- baddeleyite (ZrO2), substitutional vanadium on the Zr site, charge -2, spin 3/2, about C1 symmetry, nucleus: O with 3 Zr at 2.11 to 2.21 Å and 1 V at 2.21 Å, 2.21 Å from the atom with the most spin: PBEsol on HSE06 geometries ¹⁷O Fermi contact term 2.02 MHz, electron–nuclear dipolar coupling constant T for ¹⁷O (A∥ = A_iso + 2T) 0.50 MHz, e²qQ/h for ¹⁷O -1.17 MHz, spin-up minus spin-down electron count in the atom's Voronoi cell 0.032 electrons
- θ-Al2O3 in C2/m, Ga on Al's site next to Si on Al's site, charge 0, spin 1/2, on the Al site with 4 O at a mean 1.77 Å and the Al site with 4 O at a mean 1.77 Å, about C1 symmetry, nucleus: O with 1 Si at 1.72 Å and 3 Al at 1.99 to 2.13 Å, 1.72 Å from the atom with the most spin: r2SCAN on HSE06 geometries (remark: this charge is never the stable one; in a test radical the isotropic part was over 25% off the all-electron value) ¹⁷O Fermi contact term -85.8 MHz, electron–nuclear dipolar coupling constant T for ¹⁷O (A∥ = A_iso + 2T) -7.23 MHz
- HfZrO4 in Pc, substitutional Ta on the Hf site adjacent to a missing O atom, polar orthorhombic phase, Hf and Zr in alternate (001) planes, charge -2, spin 1/2, on the O site with 1 Hf and 2 Zr at a mean 2.11 Å, about C1 symmetry, nucleus: O with 2 Hf at 2.13 to 2.24 Å and 2 Zr at 2.16 to 2.24 Å, 5.15 Å from the atom with the most spin: DD-PBE0 on HSE06 geometries ¹⁷O Fermi contact term -7.74 MHz, electron–nuclear dipolar coupling constant T for ¹⁷O (A∥ = A_iso + 2T) -1.30 MHz, e²qQ/h for ¹⁷O -1.38 MHz, spin-up minus spin-down electron count in the atom's Voronoi cell 0.008 electrons
- HfO2 in Pca2_1, substitutional Sc on the Hf site adjacent to substitutional Ti on the Hf site, charge 0, spin 1/2, about C1 symmetry, nucleus: O with 3 Hf at 2.13 to 2.21 Å and 1 Ti at 2.28 Å, 2.61 Å from the atom with the most spin: DD-PBE0 on HSE06 geometries (remark: a lower, rearranged state exists; the electron may be partly the host's own) ¹⁷O Fermi contact term -8.84 MHz, electron–nuclear dipolar coupling constant T for ¹⁷O (A∥ = A_iso + 2T) -6.90 MHz, e²qQ/h for ¹⁷O -2.44 MHz, spin-up minus spin-down electron count in the atom's Voronoi cell 0.038 electrons
- MgO in Fm-3m, substitutional Ti on the Mg site adjacent to H at an interstitial site, charge -1, spin 1, about C3v symmetry, nucleus: O with 5 Mg at 2.05 to 2.12 Å and 1 Ti at 2.23 Å, 2.23 Å from the atom with the most spin, mean of 3 alike: DD-PBE0 on HSE06 geometries ¹⁷O Fermi contact term 0.78 MHz, electron–nuclear dipolar coupling constant T for ¹⁷O (A∥ = A_iso + 2T) -0.90 MHz, e²qQ/h for ¹⁷O -0.14 MHz, spin-up minus spin-down electron count in the atom's Voronoi cell 0.032 electrons
- bixbyite Y2O3, substitutional Bi on the Y site, charge -3, spin 1/2, on the Y site with 6 O at a mean 2.28 Å, about C1 symmetry, nucleus: O with 3 Y at 2.14 to 2.26 Å, 3.26 Å from the atom with the most spin: PBEsol on HSE06 geometries (remark: this charge is never the stable one) ¹⁷O Fermi contact term -8.80 MHz, electron–nuclear dipolar coupling constant T for ¹⁷O (A∥ = A_iso + 2T) -1.95 MHz, e²qQ/h for ¹⁷O -1.16 MHz, spin-up minus spin-down electron count in the atom's Voronoi cell 0.020 electrons
- β-Ga2O3 in C2/m, substitutional Ca on the Ga site, charge 0, spin 1/2, on the Ga site with 6 O at a mean 2.00 Å, about C1 symmetry, nucleus: O with 2 Ga at 1.91 to 2.07 Å and 1 Ca at 2.32 Å, with the most spin: r2SCAN on HSE06 geometries (remark: in a test radical the isotropic part was over 25% off the all-electron value) ¹⁷O Fermi contact term -90.7 MHz, electron–nuclear dipolar coupling constant T for ¹⁷O (A∥ = A_iso + 2T) -107 MHz
- wurtzite ZnO, substitutional Cu on the Zn site adjacent to substitutional Mg on the Zn site, charge 0, spin 1/2, about C1 symmetry, nucleus: O with 3 Zn at 1.96 Å and 1 Cu at 2.04 Å, 2.04 Å from the atom with the most spin: DD-PBE0 on HSE06 geometries ¹⁷O Fermi contact term -1.15 MHz, electron–nuclear dipolar coupling constant T for ¹⁷O (A∥ = A_iso + 2T) -2.91 MHz, e²qQ/h for ¹⁷O 0.83 MHz, spin-up minus spin-down electron count in the atom's Voronoi cell 0.013 electrons